Simulation summary

Crystal, System, Functional, Remark, ⁶⁷Zn NMR quadrupolar coupling parameter C_Q [MHz], Quadrupolar asymmetry parameter ηQ
InGaZnO4 in the amorphous phase, "Zn atom (bonded to 4 O at 1.92 to 2.15 Å), undefected host, quenched structure no. 1", r2SCAN meta-GGA, "such values missed their lab check; a learned potential made the glass; the sign means little, as η is near 1", 26.4, 0.90